First-principles data

monoclinic ZrO2 (P21/c), Cl on O's site next to interstitial H, charge +1, spin 1/2, on the O site with 3 Zr at a mean 2.09 Å, about C1 symmetry, nucleus: Zr with 7 O at 2.05 to 2.29 Å, 3.17 Å from the atom with the most spin | r2SCAN on HSE06 geometries (remark: hardly checked against measurements for such a metal; this charge is never the stable one; the orbital term is left out, and may be large; the isotropic part lacks core polarization; in a test radical the isotropic part was over 25% off the all-electron value) | axial ⁹¹Zr hyperfine coupling b (A∥ = a + 2b): -4.97 MHz
ordered Hf0.5Zr0.5O2 (Pc), carbon–fluorine complex (C_O–F_O), polar orthorhombic phase, Hf and Zr in alternate (001) planes, charge -2, spin 1/2, on the O site with 1 Hf and 2 Zr at a mean 2.11 Å and the O site with 2 Hf and 2 Zr at a mean 2.19 Å, about C1 symmetry, nucleus: Zr with 7 O at 2.08 to 2.22 Å, 3.31 Å from the atom with the most spin | DFT-HSE06 (remark: hardly checked against measurements for such a metal; the orbital term is left out, and may be large; the isotropic part lacks core polarization) | axial ⁹¹Zr hyperfine coupling b (A∥ = a + 2b): -3.99 MHz
zircon-type ZrSiO4, phosphorus–vacancy complex (P_Si–v_O), charge 0, spin 1/2, about Cs symmetry, nucleus: Zr with 7 O at 2.12 to 2.28 Å, 3.67 Å from the atom with the most spin | DFT-HSE06 (remark: hardly checked against measurements for such a metal; the orbital term is left out, and may be large; the isotropic part lacks core polarization) | axial ⁹¹Zr hyperfine coupling b (A∥ = a + 2b): 6.00 MHz
w-AlN, magnesium–zirconium complex (Mg_Al–Zr_Al), charge +1, spin 1/2, about Cs symmetry, nucleus: Zr with 5 N at 2.03 to 2.91 Å, part of the defect, 5.03 Å from the atom with the most spin | DD-PBE0 on HSE06 geometries (remark: rough, as it's sensitive to the k-mesh; the isotropic part lacks core polarization) | axial ⁹¹Zr hyperfine coupling b (A∥ = a + 2b): -0.78 MHz
corundum (Al2O3), nitrogen–zirconium complex (N_O–Zr_Al), charge -1, spin 1/2, about C1 symmetry, nucleus: Zr with 1 N at 2.06 Å and 5 O at 2.07 to 2.22 Å, part of the defect and with the most spin | DFT-HSE06 (remark: hardly checked against measurements for such a metal; the orbital term is left out, and may be large; the isotropic part lacks core polarization) | axial ⁹¹Zr hyperfine coupling b (A∥ = a + 2b): 26.4 MHz
bixbyite In2O3, zirconium–oxygen complex (Zr_In–O_i), charge 0, spin 1/2, on the In site with 6 O at a mean 2.19 Å, about C1 symmetry, nucleus: Zr with 7 O at 2.01 to 2.23 Å, part of the defect, 2.01 Å from the atom with the most spin | r2SCAN on HSE06 geometries (remark: this charge is never the stable one; the isotropic part lacks core polarization; in a test radical the isotropic part was over 25% off the all-electron value) | axial ⁹¹Zr hyperfine coupling b (A∥ = a + 2b): 0.59 MHz